Simulation summary

Task: estimate the LAK on r2SCAN geometries result for a Ga atom (bonded to 4 O; 3.75 Å from the defect) at an O vacancy (charge +2; the missing O was bonded to 1 Ga and 2 Zn; nearest metals Ga at 2.0 Å, Ga at 3.0 Å, Zn at 3.0 Å, Zn at 3.0 Å and Ga at 3.1 Å) in amorphous InGaZnO4 cooled from the melt at 270 K/ps (remark: such values missed their lab check; a learned potential made the glass; includes a lasting rearrangement of the glass; the sign means little, as η is near 1).
Answer: quadrupole coupling C_Q of ⁷¹Ga 13.8 MHz